First-principles data

Compound	System	Method	Remark	Result
Mo growth on Mo(110) by thermal ALD with alternating pulses of Mo(acac)3 and HCOOH	doses: 10 Pa for 2 s then 100 Pa for 10 s, with 5 s purges, acac: acetylacetonate	a mean-field microkinetic model on rev-vdW-DF2 (worse than guessing on published processes)	this model missed its lab check; the precursor already loosens a ligand as it lands; the model has no sink for the precursor's carbon, so any that stays limits growth; saturation is unsure, as dense layers rebuild the surface; no growth of Mo, with solid MoO2 favoured; that may be false, as this functional puts deposition too far uphill	net GPC (Mo, 100 °C) 0.00 atoms/nm²; net GPC (Mo, 200 °C) 0.00 atoms/nm²
three-pulse thermal ALD process for MoSi2 with MoOCl4 first, SiCl4 second and H2 third on Si-terminated tetragonal MoSi2(112)	doses: 10 Pa for 2 s then 100 Pa for 10 s then 100 Pa for 10 s, with 5 s purges	a mean-field microkinetic model on rev-vdW-DF2 (worse than guessing on published processes)	this model missed its lab check; some by-products' volatility is assumed; saturation is unsure, as dense layers rebuild the surface; no growth of MoSi2, with solid SiO2 favoured; that may be false, as this functional puts deposition too far uphill; not yet steady	net GPC (Mo, 100 °C) 0.00 atoms/nm²; net GPC (Si, 100 °C) -0.014 atoms/nm²; net GPC (Mo, 300 °C) 0.00 atoms/nm²; net GPC (Si, 300 °C) -0.0053 atoms/nm²; net GPC (Mo, 400 °C) 0.00 atoms/nm²; net GPC (Si, 400 °C) 0.00 atoms/nm²
thermal atomic layer deposition of Mo3Si from MoF6 followed by SiH4 on the Si-terminated Mo3Si(110) surface	doses: 10 Pa for 2 s then 100 Pa for 10 s, with 5 s purges	a mean-field microkinetic model on rev-vdW-DF2 (worse than guessing on published processes)	this model missed its lab check; some by-products' volatility is assumed; saturation is unsure, as dense layers rebuild the surface; self-limited growth, off the film's composition; the amount may depend on the film's assumed reach	net GPC (Mo, 200 °C) 15 atoms/nm²; net GPC (Si, 200 °C) 30 atoms/nm²; net GPC (Mo, 300 °C) 15 atoms/nm²; net GPC (Si, 300 °C) 30 atoms/nm²; net GPC (Mo, 400 °C) 17 atoms/nm²; net GPC (Si, 400 °C) 34 atoms/nm²